We ran DFT-LDA on MgAl (R-3m) and found that its atomic volume is 18.5 A^3/atom.

When ordered TiSi0.5Ge0.5 (Pmmm, orthorhombic) (-3% biaxial strain in the (001) plane) is calculated with DFT (PBE), the atomic volume is 15.1 A^3/atom.

We ran PET-OMat-S (machine-learned potential) on Ti2CuAl2 (R3m) and found that its atomic volume is 15.9 A^3/atom.

We ran DFT (PBEsol) on NaLiB2H8 (Amm2, orthorhombic) and found that its atomic volume is 8.6 A^3/atom.

We ran Stillinger-Weber (force field) on CdZnSe2 (R3m) and found that its atomic volume is 25.1 A^3/atom.

We ran DFT (PBE) on MnRh6Co (P-6m2, hexagonal) (-1.2% uniaxial strain along [1-100]) and found that its atomic volume is 13.5 A^3/atom.

We ran DFT (PBEsol) on ZrTa2Si3 (P-3m1, trigonal) and found that its atomic volume is 17.4 A^3/atom.

We ran r2SCAN meta-GGA on TiVGa5 (Pmc21, orthorhombic) and found that its atomic volume is 15.7 A^3/atom.